Calculated properties

- trigonal ordered GaTe0.125Se0.5S0.375 [No. 156], -1.6% biaxial strain in the (0001) plane: GW (G₀W₀@r2SCAN) calculated smallest valence-to-conduction band gap at the same k-point 1.477 eV
- ZnTe [P6422], -3% biaxial strain in the (10-10) plane, other dimensions held: SG4 calculated smallest valence-to-conduction band gap at the same k-point 0.674 eV; vs experiment: unstrained ZnTe (zinc blende, F-43m): band gap = 2.25 eV